First-principles data

When a vacant O site with NH introduced, located close to where amorphous SiO₂ meets amorphous InGaZnO₄ in model 2 (d_int = 5.7 Å (in a-SiO₂, from interface #1)) is calculated with HISS (remark: one site in one model; shallow levels aren't counted), the stable defect charge from VBM to CBM of amorphous InGaZnO₄ is 0.00 e.
When V_O + 2 F near the a-Al₂O₃/a-InGaZnO₄ interface (d_int = 1.5 Å (in a-InGaZnO₄, from interface #1)) is calculated with hybrid DFT (HSE06) (remark: one site in one model; shallow levels aren't counted), the stable defect charge from VBM to CBM of amorphous InGaZnO₄ is 0.00 e.